Within r²SCAN on r²SCAN+rVV10 geometries, intact adsorbed BuPO3H2 on amorphous SiO2 bearing 4.1 OH groups per square nanometer (surface coverage 0.69 nm⁻²) (remark: one small patch, and a learned potential made the glass; the surface is metastable, as it has a lower form) is found to have an E_vac(with adsorbate) − E_vac(without adsorbate) of -0.11 eV.